Calculated properties

silver vanadium fluoride AgVF₆ (space group #132) by DFT-r2SCAN -> mean Bader basin volume (Ag) 18.9 Å³, mean Bader basin volume (V) 5.8 Å³, mean Bader basin volume (F) 13.4 Å³
LaSbSe (space group P4/nmm) by r2SCAN+rVV10 -> field gradient Vzz (La) 0.89 ×10²¹ V/m², field gradient's asymmetry (La) 0.00, quadrupole coupling size (La) 4.46 MHz, highest NQR line (La) 0.955 MHz, field gradient Vzz (Sb) -44.0 ×10²¹ V/m², field gradient's asymmetry (Sb) 0.00
C₃H₅N₃O₈ (space group #36) by r2SCAN+rVV10 -> mean Bader basin volume (C) 7.1 Å³, mean Bader basin volume (H) 5.0 Å³, mean Bader basin volume (O) 14.9 Å³, mean Bader basin volume (N) 5.9 Å³
cesium erbium sulfide CsErS₂ (space group #166) by r2SCAN+rVV10 -> shear modulus 30.4 GPa, Young's modulus 75.7 GPa, Poisson ratio 0.25, density 5.41 g/cm³, hydrostatic bulk modulus 49.5 GPa, universal anisotropy index 0.63
BaMgAlSn2 (space group I-4m2) by DFT-r2SCAN -> plasma frequency 3.81 eV, rms Fermi velocity 6.18 ×10⁵ m/s, resistivity times mean free path 22.8 ×10⁻¹⁶ Ω m², lowest plasma frequency 2.95 eV, highest plasma frequency 5.12 eV, resistivity times mean free path along best axis 13.7 ×10⁻¹⁶ Ω m²
Pt-Cu-Ga compound Pt₂Cu₃Ga (space group #15) by DFT-r2SCAN -> reflectance (450 nm) 54 %, reflectance (550 nm) 59 %, reflectance (633 nm) 62 %, reflectance (650 nm) 62 %
tantalum gold carbide Ta₄AuC₃ (space group #194) by DFT-r2SCAN -> permittivity at 633 nm (ε1) 1.2, permittivity at 633 nm (ε2) 22
Sc2Ti2GeSi (space group P4mm) by DFT-r2SCAN -> electrons per atom (filled shells, Sc 3d) 1.8, band centre from the Fermi level (filled shells, Sc 3d) -1.67 eV, electrons per atom (filled shells, Ti 3d) 2.9, band centre from the Fermi level (filled shells, Ti 3d) -1.55 eV, electrons per atom (filled shells, Ge 4s) 1.4, band centre from the Fermi level (filled shells, Ge 4s) -8.82 eV
BaTaNbS6 (space group P3) by r2SCAN+rVV10 -> energy of formation -1.4 eV/atom
Zr-Ag compound ZrAg₂ (space group #139) by DFT-r2SCAN -> states at the Fermi level per eV per atom of its element (Zr 4d) 0.63, states at the Fermi level per eV per atom of its element (Ag 4d) 0.030
Mg2Pd8Pt3 (space group P-1) by DFT-r2SCAN -> elastic constant (C44) 60.3 GPa, elastic constant (C55) 51.2 GPa, elastic constant (C66) 62.6 GPa, elastic constant (C14) 9.7 GPa, elastic constant (C15) 21.8 GPa, elastic constant (C16) -10.5 GPa
Sc-Ag-Al compound Sc₂AgAl (space group #123) by DFT-r2SCAN -> shear modulus 40.4 GPa, Young's modulus 105 GPa, Poisson ratio 0.29, density 4.73 g/cm³, hydrostatic bulk modulus 84.2 GPa, universal anisotropy index 2.4